Simulation summary

| formula | system | theory | remark | Cu Bader charge (ground state) [e] | net Bader charge of the core-ionized copper atom, core-hole charge included [e] |
|---|---|---|---|---|---|
| bare Cu(111) | surface Cu atom (bonded to 9 Cu, and to Mo of the adsorbate; level with the adsorbate-free surface's top heavy atom; one of 2 alike) beside the adsorbed product of the step Mo(CO)6 → Mo(CO)5* + CO*, coverage 1.14 per nm² | r²SCAN on r²SCAN+rVV10 geometries | the product may have lower forms | -0.06 | 0.44 |